HSE06 + transition-state theory with r2SCAN prefactors predicts that (H$_2$)_i in a-GaZnO (Ga:Zn = 2:1) (average over sites adjacent to voids) (remark: a learned potential made the glass; not checked against measurements) has a log10 of the lowest-barrier hop's rate per second (charge 0, from H2 to one H on metal and a hydroxyl, at 100 °C) of 2.1, a log10 of the lowest-barrier hop's rate per second (charge 0, from H2 to one H on metal and a hydroxyl, at 250 °C) of 4.9 and a log10 of the lowest-barrier hop's rate per second (charge 0, from H2 to one H on metal and a hydroxyl, at 400 °C) of 6.3.

r2SCAN + transition-state theory predicts that (H$_2$)_i in a-InGaO (In:Ga = 1:5) (average over sites adjacent to voids) (remark: a learned potential made the glass; not checked against measurements) has a log10 of the lowest-barrier hop's rate per second (charge 0, from H2 to one H on metal and a hydroxyl, at 100 °C) of 2.2, a log10 of the lowest-barrier hop's rate per second (charge 0, from H2 to one H on metal and a hydroxyl, at 250 °C) of 5.0 and a log10 of the lowest-barrier hop's rate per second (charge 0, from H2 to one H on metal and a hydroxyl, at 400 °C) of 6.6.

HSE06 + transition-state theory with r2SCAN prefactors predicts that H interstitial in amorphous In-Ga-Zn-O (In:Ga:Zn = 2:1:3) (averaged across sites) (remark: a learned potential made the glass; not checked against measurements) has a log10 of the lowest-barrier hop's rate per second (charge +1, the proton moves to another O, at 100 °C) of 6.6, a log10 of the lowest-barrier hop's rate per second (charge +1, the proton moves to another O, at 250 °C) of 8.3 and a log10 of the lowest-barrier hop's rate per second (charge +1, the proton moves to another O, at 400 °C) of 9.4.

HSE06 + transition-state theory with r2SCAN prefactors gives an O vacancy holding one H in amorphous In-Ga-Zn oxide (In:Ga:Zn = 2:1:1) (mean over sites) (remark: a learned potential made the glass; not checked against measurements) a log10 of the lowest-barrier hop's rate per second (charge +1, H moves among the metals, at 100 °C) of -9.9, a log10 of the lowest-barrier hop's rate per second (charge +1, H moves among the metals, at 250 °C) of -3.3 and a log10 of the lowest-barrier hop's rate per second (charge +1, H moves among the metals, at 400 °C) of 0.4.

DD-PBE0 + transition-state theory with r2SCAN prefactors predicts that O-site vacancy in an amorphous InGaZnO$_4$ model cooled at 270 K/ps (averaged across sites) (remark: a learned potential made the glass; not checked against measurements) has a log10 of the lowest-barrier hop's rate per second (charge +2, the vacancy moves, at 100 °C) of 3.2, a log10 of the lowest-barrier hop's rate per second (charge +2, the vacancy moves, at 250 °C) of 6.0 and a log10 of the lowest-barrier hop's rate per second (charge +2, the vacancy moves, at 400 °C) of 7.5.

r2SCAN + transition-state theory gives V_OH defect (one H inside an O vacancy) in a-In-Ga-Zn-O with In:Ga:Zn = 1:3:2 (averaged across sites) (remark: a learned potential made the glass; not checked against measurements) a log10 of the lowest-barrier hop's rate per second (charge +1, from H on metal to a hydroxyl, at 100 °C) of -1.8, a log10 of the lowest-barrier hop's rate per second (charge +1, from H on metal to a hydroxyl, at 250 °C) of 2.5 and a log10 of the lowest-barrier hop's rate per second (charge +1, from H on metal to a hydroxyl, at 400 °C) of 4.9.

r2SCAN + transition-state theory gives H interstitial in amorphous In-Ga-Zn-O (In:Ga:Zn = 1:3:6) (averaged across sites) (remark: a learned potential made the glass; not checked against measurements) a log10 of the lowest-barrier hop's rate per second (charge +1, the proton moves to another O, at 100 °C) of 5.1, a log10 of the lowest-barrier hop's rate per second (charge +1, the proton moves to another O, at 250 °C) of 7.4 and a log10 of the lowest-barrier hop's rate per second (charge +1, the proton moves to another O, at 400 °C) of 8.7.

r2SCAN + transition-state theory predicts that (H$_2$)_i in a-GaZnO (Ga:Zn = 1:1) (average over sites adjacent to voids) (remark: a learned potential made the glass; not checked against measurements) has a log10 of the lowest-barrier hop's rate per second (charge 0, H2 moves to another place, at 100 °C) of 1.5, a log10 of the lowest-barrier hop's rate per second (charge 0, H2 moves to another place, at 250 °C) of 4.6 and a log10 of the lowest-barrier hop's rate per second (charge 0, H2 moves to another place, at 400 °C) of 6.2.